Computed values

compound	case	theory	remark	result
O-precovered Mo(110) (10.7 O per nm²) with adsorbed HI	lateral cell area: 1.12 nm²	optB88-vdW//rev-vdW-DF2	the same calculation in rev-vdW-DF2 missed its lab check on clean surfaces; the layer has a lower arrangement that the search missed	adsorption energy E_ads (negative = bound) -0.86 eV
Hf(MeCp)2Me(OMe) adsorbed on α-cristobalite SiO2(101) with 4.9 single silanols per nm²	adsorbed without dissociation, 0.61/nm²	RPBE-D3//r²SCAN+rVV10	the same calculation in r2SCAN+rVV10 missed its lab check	adsorption energy (negative if bound) -1.04 eV
C2H2 adsorbed on Si(100)-(2×1) with one OH and one H per dimer, all OH on the same side of the row	adsorbed without dissociation, 0.85/nm²	r²SCAN+rVV10	not checked against measurements; at best metastable, as a reacted form is lower in r2SCAN+rVV10	adsorption energy (negative if bound) -0.35 eV
O3 on hydroxylated wz-ZnO(0001) with 5.6 nm⁻² bridging OH	adsorbed without dissociation, 0.92/nm²	r²SCAN+rVV10	not checked against measurements; the gap nearly closes, so it's sensitive to the cell and method; the slab has an unscreened polarization field; a bond of the surface opens	adsorption energy (negative if bound) -1.50 eV
Ni(iPr-dad)2 adsorbed on Ni-terminated δ-Ni2Si(100) (axes b < a < c)	iPr-dad: 1,4-diisopropyl-1,4-diazabutadiene	r²SCAN+rVV10//rev-vdW-DF2	the same calculation in rev-vdW-DF2 missed its lab check; may include the slab's own magnetism	adsorption energy E_ads (negative = bound) -2.90 eV; energy of formation from Ni(s), CH4(g), NH3(g) and H2(g) 14.98 eV
Mo(CO)6 adsorbed on hydroxylated monoclinic HfO2(-111), with 2.3 terminal OH and 2.3 bridging OH per nm²	coverage 0.76 per nm², intact	RPBE-D3//r²SCAN+rVV10	not checked against measurements; a bond of the surface opens	adsorption energy (negative if bound) -0.38 eV
MoCl5 adsorption complex on Si0.5Ge0.5(100)-(2x1) at an hydrogen coverage of one atom per dimer atom	adsorbed without dissociation, 0.82/nm²	HSE06-D3//r²SCAN+rVV10	not checked against measurements; one random arrangement of the alloy; a bond of the surface opens	adsorption energy (negative if bound) -1.24 eV
HfCl4 adsorbate on a bare germanium (100) substrate, p(2×2) buckled-dimer surface	adsorbed without dissociation, 0.78/nm²	rev-vdW-DF2//r²SCAN+rVV10	the same calculation in r2SCAN+rVV10 missed its lab check	adsorption energy (negative if bound) -0.91 eV
O-precovered Ru(0001) (7.9 O per nm²) with adsorbed NH3	lateral cell area: 1.02 nm²	optB88-vdW//rev-vdW-DF2	the same calculation in rev-vdW-DF2 missed its lab check on clean surfaces	adsorption energy E_ads (negative = bound) -1.44 eV; weakening of adsorption relative to the clean surface (positive if weaker) -0.27 eV
CH4 adsorbed on Al-terminated RuAl(100) precovered with 5.6 CH3 per nm²	1.07 nm² cell	rev-vdW-DF2	this method missed its lab check on clean surfaces	adsorption energy E_ads (negative = bound) -0.15 eV; weakening of adsorption relative to the clean surface (positive if weaker) -0.04 eV
OH adsorbed on fluorinated α-Al2O3(0001), with 15.3 bridging F per nm²	coverage 0.73 per nm², intact	HSE06-D3//r²SCAN+rVV10	not checked against measurements	adsorption energy (negative if bound) -0.12 eV
adsorbed Br atom on W(110)	-	rev-vdW-DF2	this method missed its lab check	adsorption energy E_ads (negative = bound) -3.90 eV; E_form using HBr gas and H2 gas as references -2.22 eV
CF3COOH adsorbed at the bare (101) facet of anatase-phase TiO2	adsorbed without dissociation, 0.86/nm²	rev-vdW-DF2//r²SCAN+rVV10	not checked against measurements	adsorption energy (negative if bound) -1.11 eV
adsorbed CH4 on Si-terminated NbSi2(10-12)	-	r²SCAN+rVV10//rev-vdW-DF2	the same calculation in rev-vdW-DF2 missed its lab check	adsorption energy E_ads (negative = bound) -0.14 eV
SiH3(NMe2) adsorbed on bare bixbyite Y2O3(111)	coverage 0.52 per nm², intact	rev-vdW-DF2//r²SCAN+rVV10	not checked against measurements	adsorption energy (negative if bound) -1.46 eV
SiFI3/NiSi(111) with mixed Ni/Si termination	-	rev-vdW-DF2	this method missed its lab check	adsorption energy E_ads (negative = bound) -0.73 eV; formation energy relative to HF(g), SiH4(g), HI(g) and H2(g) -3.89 eV
CH3 adsorbed on β-Si3N4(0001) with 6.0 NH2 and 6.0 NH per nm²	coverage 0.67 per nm², intact	rev-vdW-DF2//r²SCAN+rVV10	not checked against measurements	adsorption energy (negative if bound) -0.14 eV
Mo(C6H6)2 adsorbed on TiN(111) whose next N layer is made up entirely of O, with one H per three O, attached to O	adsorbed without dissociation, 1.08/nm²	vdW-DF2	not checked against measurements; an idealized termination	adsorption energy (negative if bound) -0.87 eV
SiH(NMe2)3 adsorbed on AlN(0001), with NH2 on three in four of the top Al atoms and NH3 on the rest	adsorbed without dissociation, 1.00/nm²	RPBE-D3//r²SCAN+rVV10	not checked against measurements; the slab has an unscreened polarization field	adsorption energy (negative if bound) -0.63 eV
WF6 adsorbed on the clean Co(0001) surface	adsorbed without dissociation, 1.19/nm²	r²SCAN+rVV10	this method missed its lab check; partly dissociated, with a bond stretched by over 18%	adsorption energy (negative if bound) -0.83 eV
OH adsorbed on hydroxylated hexagonal La2O3(0001), with 10.0 OH per nm²	adsorbed without dissociation, 0.83/nm²	rev-vdW-DF2//r²SCAN+rVV10	not checked against measurements; one of several forms of this termination; the surface is metastable, as it has a lower form	adsorption energy (negative if bound) -2.01 eV
CF4 adsorbed on Ir(111), with a quarter layer of O in fcc hollows (2×2)	coverage 0.98 per nm², intact	vdW-DF2	not checked against measurements	adsorption energy (negative if bound) -0.21 eV
Rh(acac)(CO)2 adsorbed on Rh(111) precovered with 5.1 H per nm²	1.57 nm² cell, acac: acetylacetonate	RPBE//rev-vdW-DF2	the same calculation in rev-vdW-DF2 missed its lab check on clean surfaces	adsorption energy E_ads (negative = bound) -0.67 eV; weakening of adsorption relative to the clean surface (positive if weaker) 0.01 eV
SiMe2(NMe2)2 adsorbed on hydroxylated monoclinic ZrO2(-111), with 4.5 bridging OH per nm²	adsorbed without dissociation, 0.75/nm²	RPBE-D3//r²SCAN+rVV10	not checked against measurements; a bond of the surface opens	adsorption energy (negative if bound) -1.31 eV
acetylacetone (enol) adsorbed on bare β-Mo2N(001)	coverage 0.69 per nm², intact	vdW-DF2	the same calculation in r2SCAN+rVV10 missed its lab check; the surface is metastable, as it has a lower form	adsorption energy (negative if bound) -1.81 eV
OH on clean GaN(10-10)	adsorbed without dissociation, 1.01/nm²	ωB97M-V//r²SCAN+rVV10	not checked against measurements	adsorption energy (negative if bound) -2.78 eV